With r2SCAN ΔSCF on r2SCAN+rVV10 geometries, we obtain for an N atom (in C8H20N2OTa; bonded to C and Ta; accepting an H bond from O) of the adsorbed product of the step O-Ta(NtBu)(NEt2)2* + H2O → O-Ta(NtBu)(NEt2)(OH)* + HNEt2 (earlier: Ta(NtBu)(NEt2)3 binds at O-H and loses NEt2 as HNEt2) on hydroxylated hexagonal La2O3(0001) surface at a coverage of 10.0 OH nm⁻² (coverage 0.83 per nm²) (remark: not checked against measurements; one of several forms of this termination; the surface is metastable, as it has a lower form; the product may have lower forms) an initial-state part of the N 1s shift (relative to N bonded to C and Ta in gaseous Ta(NtBu)(NEt2)3) of -0.92 eV. With r2SCAN ΔSCF on r2SCAN+rVV10 geometries, we obtain for an N atom (in C12H35HfN4; bonded to 2 C and Hf) of reacted Hf(NEtMe)4 (turned into C12H35HfN4 (with H3 from the slab, on O)) on (111) surface of TiN with a full oxygen overlayer where the next nitrogen layer would lie and hydrogen on every third oxygen atom (coverage 0.62 per nm²) (remark: not checked against measurements; an idealized termination; other products may be lower) an initial-state part of the N 1s shift (relative to N bonded to 2 C and Hf in gaseous Hf(NEtMe)4, after adding the adsorbate-free surface's work function) of 1.64 eV. Calculations on an N atom (in a molecule with no bond to the surface; bonded to 2 N; accepting an H bond from O) of intact adsorbed benzotriazole on Si(100)-(2×1), with one OH and one H on each dimer, and every OH on the same side of the row (coverage 0.85 per nm²) with r2SCAN ΔSCF on r2SCAN+rVV10 geometries (remark: not checked against measurements; the surface is metastable, as it has a lower form) yield an initial-state part of the N 1s shift (relative to N bonded to 2 N in gaseous benzotriazole) of 1.06 eV.